First-principles data

transition-state theory on r2SCAN+rVV10 predicts that the reaction O-Ru(EtCp)* + O3 → O-Ru(EtCpO3)* (oxidant's insertion; following O-H* + Ru(EtCp)(dmpd) → O-Ru(EtCp)* + Hdmpd; the grafted Ru is bonded to one O and one OH of the surface; dmpd = 2,4-dimethylpentadienyl) on α-cristobalite SiO2(101) with 4.9 single silanols per nm² (1.63 nm² cell) (remark: not checked against measurements; a spin crossing wasn't calculated; its electronic state is in doubt; one determinant describes ozone poorly; the surface has already gained unpaired spins) has a log10 of the rate constant of crossing the barrier in s⁻¹ (from the adsorbed state, 100 °C) of 2.9, a log10 of the rate constant of crossing the barrier in s⁻¹ (from the adsorbed state, 200 °C) of 5.1, a log10 of the rate constant of crossing the barrier in s⁻¹ (from the adsorbed state, 300 °C) of 6.5 and a log10 of the rate constant of crossing the barrier in s⁻¹ (from the adsorbed state, 400 °C) of 7.5. transition-state theory on r2SCAN+rVV10 gives the reaction Cl* + SiMe3* → SiMe3Cl (ligand's removal by a reducing agent's fragment; following SiMe3Cl → SiMe3* + Cl*; the grafted Si is bonded to one Pt of the surface) on clean Pt(111) (1.07 nm² surface cell) (remark: not checked against measurements; its electronic state is in doubt) a log10 of the rate constant of crossing the barrier in s⁻¹ (100 °C) of -7.6, a log10 of the rate constant of crossing the barrier in s⁻¹ (200 °C) of -3.3, a log10 of the rate constant of crossing the barrier in s⁻¹ (300 °C) of -0.5 and a log10 of the rate constant of crossing the barrier in s⁻¹ (400 °C) of 1.4. transition-state theory on r2SCAN+rVV10 gives the reaction PH3(g) → PH2* + H* (dissociative adsorption) at neighbouring atoms of two dimers in one row (bare Si and bare Si) on clean Si(001) 2×1 (2.36 nm² surface cell) (remark: this method missed its lab check on barriers; the path was followed in a higher electronic state) a log10 of the rate constant of crossing the barrier in s⁻¹ (from the adsorbed state, 400 °C) of 10.0, a log10 of the rate constant of crossing the barrier in s⁻¹ (from the adsorbed state, 600 °C) of 10.6, a log10 of the rate constant of crossing the barrier in s⁻¹ (from the adsorbed state, 800 °C) of 10.9 and a log10 of the rate constant of crossing the barrier in s⁻¹ (from the adsorbed state, 1000 °C) of 11.2. transition-state theory on RPBE//r2SCAN+rVV10 predicts that the reaction SiHCl2* → SiCl2* + H* (decomposition of an adsorbed fragment; the group's H moves to a surface Ge atom that is two bonds from its site, and its Si atom bonds to a surface Ge atom that is three or more bonds from its site) at the two atoms of one dimer (Ge-SiHCl2 and Ge-H) on otherwise clean Si(001)-2×1, with its top layer of Ge (2.36 nm² cell) (remark: r2SCAN+rVV10 missed its lab check on barriers; a bare dimer is flat rather than buckled in some state; a lower path may exist; a spin crossing wasn't calculated; its electronic state is in doubt) has a log10 of the rate constant of crossing the barrier in s⁻¹ (400 °C) of 0.2, a log10 of the rate constant of crossing the barrier in s⁻¹ (600 °C) of 3.1, a log10 of the rate constant of crossing the barrier in s⁻¹ (800 °C) of 4.9 and a log10 of the rate constant of crossing the barrier in s⁻¹ (1000 °C) of 6.1. transition-state theory on r2SCAN+rVV10 gives the reaction N2H4 → NHNH2* + H* (dissociative adsorption) on bare Mo(110) (1.12 nm² cell) (remark: this method missed its lab check on barriers) a log10 of the rate constant of crossing the barrier in s⁻¹ (from the adsorbed state, 100 °C) of 7.0, a log10 of the rate constant of crossing the barrier in s⁻¹ (from the adsorbed state, 200 °C) of 8.2, a log10 of the rate constant of crossing the barrier in s⁻¹ (from the adsorbed state, 300 °C) of 9.0 and a log10 of the rate constant of crossing the barrier in s⁻¹ (from the adsorbed state, 400 °C) of 9.6. transition-state theory on rev-vdW-DF2//r2SCAN+rVV10 gives the reaction H* + H* → H2(g) (recombinative desorption) at the two atoms of one dimer (Si-H and Si-H) on hydrogen-terminated Si(001)-2×1 surface with one antimony atom on the nearest equivalent top-layer site that is not bonded to the reacting site (H-free Sb, 2.36 nm² cell) (remark: r2SCAN+rVV10 missed its lab check on barriers) a log10 of the rate constant of crossing the barrier in s⁻¹ (400 °C) of -4.9, a log10 of the rate constant of crossing the barrier in s⁻¹ (600 °C) of -0.7, a log10 of the rate constant of crossing the barrier in s⁻¹ (800 °C) of 2.0 and a log10 of the rate constant of crossing the barrier in s⁻¹ (1000 °C) of 3.8.